DFT results

- NaPrTiO4 (space group No. 26): r2SCAN energy of formation -3.09 eV/atom
- MgBeH3F7 (space group P3): r2SCAN+rVV10 energy of formation -2.64 eV/atom
- BeSiP2 (space group No. 115): r2SCAN energy of formation -0.45 eV/atom
- Li14Si3O13 (space group C2): r2SCAN energy of formation -2.46 eV/atom